[WC] VTaC (P3m1, #156) (remark: doubtful): mean Fermi velocity = 2.458 10⁵ m/s
[revTPSS] ordered Hf0.5Zr0.5O2, thin film exposing the (010) face, approximately 7 Å in thickness, {100}-oriented in the parent tetragonal frame, selenium in place of the outermost oxygen: theoretical band gap = 0.20 eV
[PBEsol] Fe3Cu3Al2 (R-3m), Co substituting for Fe (next to 6 Al, 6 Cu and 2 Fe), 16.7% Co: density of states within about 0.4 eV of the Fermi level = 0.797 states/eV per atom, spin polarisation near the Fermi level = -48.11 %, net spin moment of the cell = 11.47 μB, largest spin moment on one atom = 2.420 μB
[PBEsol] alpha-ThSi2-type SrSi2 (100), 6.6 Å thick film (remark: doubtful): density of states within about 0.2 eV of the Fermi level = 0.484 states/eV per atom
[r2SCAN] ordered Sn0.5Ge0.5 (P3m1, #156), antimony substitutional on germanium (site 1 of 3), 1-in-12 replacement: substitution energy = 0.28 eV
[r2SCAN+D3(BJ)] Bi2Sb4Se6Te3 (C2/m): volume = 29.5 Å³/atom
[LDA] perovskite AlTi3C: density of states within about 0.4 eV of the Fermi level = 0.691 states/eV per atom
[PBE] A-type Lu2O3 (0001), 11.5 Å thick film: theoretical smallest direct gap = 3.974 eV; vs experimental value: bulk Lu2O3 (Ia-3): band gap = 5.5 eV